Simulation summary

When the reaction IrCp(CO)2* + O* → Ir(CO)2* + cyclo[CH(O)CHCHCHCH]* on Ir(111) precovered with 7.4 O per nm² (1.61 nm² cell) is calculated with optB88-vdW//rev-vdW-DF2 (remark: the same calculation in rev-vdW-DF2 missed its lab check on clean surfaces' barriers; the barrier may be far too high, as the path may not begin at the reactant's lowest pose; the barrier may be too low, as DFT didn't follow the whole path; a lower path may have been missed; DFT didn't follow the whole path), the activation barrier from the separately adsorbed reactants is 2.53 eV.
We ran HSE06-D3(BJ)//r2SCAN+rVV10 on the reaction O-H* + GeCl4 + H2O → O-GeCl3* + HCl + H2O (first ligand exchange) on hydroxylated α-cristobalite SiO2(101) (single silanols, 4.9 OH/nm²) (in-plane supercell area of 1.63 nm²) (remark: not checked against measurements) and found that its co-adsorption energy of both molecules before reaction (negative if bound) is -1.29 eV, its reaction energy (from the separated reactants to the separated products) is -0.01 eV, its reaction energy (from the separated reactants to the separated products, at the best site found) is -0.10 eV, its reaction energy (from the separated reactants to the adsorbed products, before desorption) is -0.70 eV and its desorption energy of both gaseous products is 0.69 eV.
We ran RPBE on rescaled r2SCAN geometries on interstitial F in PtAl2 [Fm-3m] (under 1 bar of F2, if no compound forms) (remark: not checked against measurements; the lowest interstitial has a host atom off its site, which may take a high barrier to reach; in the undisturbed crystal it would dissolve less, bind to vacancies more strongly and perhaps move faster; beyond the dilute limit, so only a formal value) and found that its log10 of the solubility in F atoms per host atom (100 °C) is 21.5, its log10 of the solubility in F atoms per host atom (400 °C) is 10.5 and its log10 of the solubility in F atoms per host atom (800 °C) is 5.5.
We ran r2SCAN on a Zn atom (bonded to 5 O; 3.44 Å from the defect) at an O vacancy with one H 3.8 Å away (charge -1; as H on metal; the missing O was bonded to 3 In and 1 Zn; the metals nearest to the vacant site are Zn at 1.8 Å, In at 1.8 Å, In at 2.2 Å, Zn at 2.9 Å and In at 3.2 Å) in a-In-Zn-O (cation ratio In:Zn = 2:1) (remark: such values missed their lab check; a learned potential made the glass; it may ionize in a larger cell; metals trap two of the electrons, and in HSE06 such forms are almost never as stable as charge +1) and found that its quadrupole coupling C_Q of ⁶⁷Zn is 14.3 MHz and its field-gradient asymmetry η is 0.88.
We ran r2SCAN+rVV10 on single Sr atom on S-deficient freestanding monolayer 1T-PtS2, with a closest pair of S atoms removed from the top and bottom surfaces (at the highest point of the minimum-energy path through the sheet) and found that its distance from the sheet's mid-plane is 1.24 Å, its Bader charge of Sr is 1.53 e, its Hirshfeld moment of Sr is 0.00 μB, its net spin moment is 0.0 μB, its shortest Sr-Pt distance is 2.90 Å and its shortest Sr-S distance is 2.96 Å.
When a chromium interstitial defect in anatase (TiO2) (in the most stable geometry along its diffusion pathway) is calculated with r2SCAN (remark: a rival form or path lies close; not checked against measurements), the relaxation volume (charge +3, Fermi level at the valence band top) is 11.6 Å³ and the relaxation volume (charge +3, Fermi level at the conduction band bottom) is 9.9 Å³.
We ran PBEsol on rescaled r2SCAN geometries on a free-standing 1.1 nm thick (110) film of Os2Al3 [I4/mmm] (5 atomic layers, 300 K, current along [1-10]) (remark: not checked against measurements) and found that its ballistic conductance per width is 8.06 G₀/nm, its ballistic conductance per cross-sectional area is 0.569 ×10¹⁵ S/m², its ratio to the bulk's ballistic conductance per area is 0.982 and its ratio to the bulk's conductivity (at the same constant relaxation time) is 0.558.
We ran LAK on r2SCAN geometries on a Ga atom (bonded to 4 O; 2.92 Å from the defect) at interstitial H (charge -1; as H on metal; nearest metals In at 1.8 Å, In at 2.0 Å, Ga at 2.9 Å, In at 3.1 Å and In at 3.3 Å) in a-In-Ga-O (cation ratio In:Ga = 3:1) (remark: such values missed their lab check; a learned potential made the glass; usually not the lowest form at this charge) and found that its quadrupole coupling C_Q of ⁷¹Ga is 27.8 MHz.
We ran r2SCAN on an O atom (bonded to 1 Ga and 3 Zn; to 4 Zn without the defect; 3.80 Å from the defect) at interstitial H (charge -1; as a hydroxyl; nearest metals Ga at 2.4 Å, Ga at 2.6 Å, Zn at 2.6 Å, Zn at 2.8 Å and Zn at 3.0 Å) in amorphous Ga-Zn oxide (Ga:Zn = 1:2) (remark: such values missed their lab check; a learned potential made the glass; metals trap two of the electrons, and in HSE06 such forms are almost never as stable as charge +1) and found that its quadrupole coupling C_Q of ¹⁷O is -1.73 MHz and its field-gradient asymmetry η is 0.43.
When the band of the La-O stretch of O bonded to Hf and two La (mixed with the Hf-Cl stretch of Cl bonded to Hf; one mode per cell) at the reacting site after the step HfCl4 → HfCl3* + Cl* on clean hexagonal La2O3(0001) (in-plane cell area of 1.2 nm²) is calculated with rev-vdW-DF2 (remark: not checked against measurements; other bonds also changed, which the equation doesn't show; the product may have lower forms; less sure, as it couples to atoms that were held), the infrared intensity (per cell, field normal to the surface) is 0.0 km/mol.
We ran PBEsol on HSE06 geometries on a silicon substitutional on aluminum paired with a hafnium substitutional on aluminum in alpha-Al2O3 [R-3c] (charge +1, spin 1/2, about C3 symmetry, nucleus: Al with 6 O at 1.81 to 2.01 Å, 3.8 Å from the atom with the most spin, mean of 3 alike) (remark: this charge is never the stable one; the isotropic part lacks core polarization) and found that its isotropic ²⁷Al hyperfine coupling a is 12.4 MHz and its axial ²⁷Al hyperfine coupling b (A∥ = a + 2b) is 0.94 MHz.
When an ordered monolayer of the amine C8H19N (R-NH2 → RNH2*, R = octyl) on bare Al(111) (4.84 molecules per nm², 1 per cell) is calculated with rev-vdW-DF2, the number of gauche bonds in the tails is 0 per cell, the mean number of bonds to the surface is 1 per molecule and the bond length from the molecule's N to the surface's Al is 2.15 Å.
When a Ga atom (bonded to 5 O; 3.97 Å from the defect) at an O vacancy holding one H (charge +1; as H on metal; the missing O was bonded to 2 In and 2 Ga; nearest metals Ga at 1.8 Å, In at 2.2 Å, Ga at 2.3 Å, In at 2.4 Å and Ga at 3.4 Å) in a-In-Ga-O (cation ratio In:Ga = 2:1) is calculated with HSE06 on r2SCAN geometries (remark: such values missed their lab check; a learned potential made the glass; the structure isn't a minimum in HSE06), the quadrupole coupling C_Q of ⁷¹Ga is 13.1 MHz.
We ran harmonic transition-state theory on RPBE//rev-vdW-DF2 on the reaction Ta((CH3)3CN)(HN(CH3)2)(NH)* → Ta((CH3)3CN)(NH)* + HN(CH3)2* on N-terminated ε-TaN(10-11) (remark: the saddle is mainly another motion than the bond's breaking) and found that its log10 of the forward rate constant in s⁻¹ (200 °C) is 1.2, its log10 of the forward rate constant in s⁻¹ (300 °C) is 3.4, its log10 of the forward rate constant in s⁻¹ (400 °C) is 4.9 and its log10 of the backward rate constant in s⁻¹ (300 °C, per site at unit coverages) is 2.9.
We ran optB88-vdW//rev-vdW-DF2 on surface decomposition of Al(C2H5)3Cl* to Al(C2H5)3* + Cl* on the Al termination of NiAl(100) (remark: the same calculation in rev-vdW-DF2 missed its lab check) and found that its activation barrier from the adsorbed reactant is 0.64 eV.
We ran PBEsol on HSE06 geometries on a tantalum substitutional on zirconium paired with a scandium substitutional on zirconium in monoclinic ZrO2 (charge +1, spin 1/2, about C1 symmetry, nucleus: Ta with 7 O at 1.94 to 2.22 Å, part of the defect, 4.83 Å from the atom with the most spin) and found that its net spin on the atom (in its Voronoi cell) is -0.001 electrons.
When a tin substitutional on gallium paired with a sulfur substitutional on arsenic in GaAs (charge 0, atom: S with 3 Ga at 2.36 to 2.37 Å, part of the defect) is calculated with r2SCAN ΔSCF (remark: such values missed their lab check, which had only other elements; one k-point can split like atoms by about 0.3 eV), the core-level S 2p binding-energy shift (relative to S on As's site at charge +1) is -1.23 eV, the initial-state part of the S 2p shift (relative to S on As's site at charge +1) is -1.28 eV and the final-state (screening) part of the S 2p shift (relative to S on As's site at charge +1) is 0.05 eV.
We ran HSE06 on r2SCAN geometries on an O atom (bonded to 1 In and 2 Ga; 2.89 Å from the defect) at an O vacancy holding one H (charge -1; as H on metal; the missing O was bonded to 3 Ga; nearest metals Ga at 1.6 Å, Ga at 1.8 Å, Ga at 2.5 Å, Ga at 3.4 Å and Ga at 3.6 Å) in a-In-Ga-O (cation ratio In:Ga = 1:5) (remark: such values missed their lab check; a learned potential made the glass; metals trap two of the electrons, and in HSE06 such forms are almost never as stable as charge +1) and found that its quadrupole coupling C_Q of ¹⁷O is 5.65 MHz.
When an O atom (neighbours Ga at 1.82 Å (which has 4 O), Zn at 1.91 Å (4 O), Zn at 1.98 Å (4 O); 3.44 Å from the defect) at an O vacancy holding two H (charge 0; as two H on metals; the missing O was bonded to 2 Ga and 1 Zn; nearest metals Ga at 1.8 Å, Ga at 1.9 Å, Zn at 2.4 Å, Zn at 2.6 Å and Ga at 3.4 Å) in a-Ga-Zn-O (cation ratio Ga:Zn = 1:1) is calculated with HSE06 on r2SCAN geometries (remark: such values missed their lab check; a learned potential made the glass; includes a lasting rearrangement of the glass), the quadrupole coupling C_Q of ¹⁷O is 4.02 MHz and the field-gradient asymmetry η is 0.78.
When a Si atom (in a molecule with no bond to the surface; bonded to N and 3 C; one of 2 alike) of intact adsorbed SiMe3(NHSiMe3) on MgO(100) (clean surface) (surface coverage 0.71 nm⁻²) is calculated with HSE06 ΔSCF on r2SCAN+rVV10 geometries (remark: not checked against measurements), the core-level Si 2p3/2 binding-energy shift (relative to Si bonded to N and 3 C in gaseous SiMe3(NHSiMe3)) is -0.49 eV.
When the reaction Ga-O + CH3OH → Ga-OCH3 + H-O of one molecule with one Ga-O bond in a-InGaZnO4 (for one 1.84 Å Ga–O bond chosen for its low-energy transition state, attacked Ga coordinated by 4 O, leaving O by 3 Ga, Ga–O–Ga angles 114° and 152° to that bond) is calculated with transition-state theory on r2SCAN+rVV10 (remark: not checked against measurements; a learned potential made the glass; other bonds change too; the search is unsure in glasses with a metal; includes the molecule's move from another atom, where it may react more easily; the attacked bond doesn't fully break; a higher saddle may lie on the way; no tunnelling or back reaction), the log10 of the rate constant in s⁻¹ (once the molecule is beside the bond, 400 °C) is 9.6 and the log10 of the rate constant in s⁻¹ (once the molecule is beside the bond, 900 °C) is 10.8.
When Li+Zr co-substituted GaN in the zinc blende structure (cation site fractions: Li 8.33%, Zr 16.7%) (fully relaxed, single Ga36Zr8Li4N48 SQS) is calculated with r2SCAN+rVV10 (remark: not checked against measurements), the lattice constant a is 4.580 Å.
We ran ωB97X-D3(BJ) on the first-order saddle point on the gas-phase protolysis pathway from RuOF4 + H2O2 to RuO(OOH)F3 + HF (singlet pathway) and found that its magnitude of the imaginary frequency is 748 cm-1 and its total Hirshfeld charge on the first reactant's atoms is -0.09 e.
We ran r2SCAN+rVV10 on HCOOH adsorbed on amorphous HfO2 with 6.7 F per nm² (coverage 0.84 per nm², reacted: split into CHO2 (on Hf) and H (on O), 1 O-H bond opened) (remark: not checked against measurements; one small patch, and a learned potential made the glass; the surface is metastable, as it has a lower form; other products may be lower) and found that its reactive adsorption energy from the gas (negative if exothermic) is -1.82 eV.